ordered CdS0.5Te0.5 (R-3m) by PBE → density of states within about 0.2 eV of the Fermi level 0.251 states/eV per atom, mean Fermi velocity 5.172 10⁵ m/s
hafnium molybdenum nitride Hf3MoN4 (P-6m2), on the lattice of Hf3ZrN4 by r2SCAN → density of states within about 0.2 eV of the Fermi level 0.553 states/eV per atom
rock-salt titanium carbide, at 6 GPa by LDA → density of states within about 0.2 eV of the Fermi level 0.144 states/eV per atom
B2 CuPd (Pm-3m) by PBEsol → density of states within about 0.2 eV of the Fermi level 0.716 states/eV per atom, mean Fermi velocity 3.686 10⁵ m/s, shear modulus (Hill average) 53.34 GPa, Young's modulus (Hill average) 146.0 GPa, elastic constant C11 208.8 GPa, elastic constant C12 173.1 GPa